PBEsol on HSE06 geometries predicts that substitutional cobalt on the titanium site in tetragonal SrTiO3 (#140) (charge -1, spin 2, about C1 symmetry, nucleus: Co with 6 O at 1.85 to 2.03 Å, part of the defect and with the most spin) (remark: transition-metal guests' couplings missed their lab check; the ground state is unsure; some of the distortion may be the host's own; the orbital term is left out, and may be large) has an isotropic ⁵⁹Co hyperfine coupling a of -121 MHz and an axial ⁵⁹Co hyperfine coupling b (A∥ = a + 2b) of 38.6 MHz. HSE06 gives Co on Ti's site in anatase TiO2 (I41/amd) (charge -1, spin 2, about Cs symmetry, nucleus: Co with 6 O at 1.88 to 2.09 Å, part of the defect and with the most spin) (remark: transition-metal guests' couplings missed their lab check; the orbital term is left out, and may be large) an isotropic ⁵⁹Co hyperfine coupling a of -165 MHz and an axial ⁵⁹Co hyperfine coupling b (A∥ = a + 2b) of 47.9 MHz. r2SCAN on HSE06 geometries gives a substitutional cobalt dopant in diamond-cubic Ge (#227) (at the measured lattice, charge -1, spin 1, about C3v symmetry, nucleus: Co with 4 Ge at 2.36 to 2.39 Å, part of the defect and with the most spin) (remark: transition-metal guests' couplings missed their lab check; sensitive to the k-mesh; the orbital term is left out, and may be large; in a test radical the isotropic part was over 25% off the all-electron value) an isotropic ⁵⁹Co hyperfine coupling a of -37.0 MHz and an axial ⁵⁹Co hyperfine coupling b (A∥ = a + 2b) of -22.7 MHz. r2SCAN on HSE06 geometries predicts that Co on Zr's site in monoclinic ZrO2 (P21/c) (charge -1, spin 2, about C1 symmetry, nucleus: Co with 5 O at 1.89 to 2.30 Å, part of the defect and with the most spin) (remark: transition-metal guests' couplings missed their lab check; the orbital term is left out, and may be large; in a test radical the isotropic part was over 25% off the all-electron value) has an isotropic ⁵⁹Co hyperfine coupling a of -136 MHz and an axial ⁵⁹Co hyperfine coupling b (A∥ = a + 2b) of 39.9 MHz.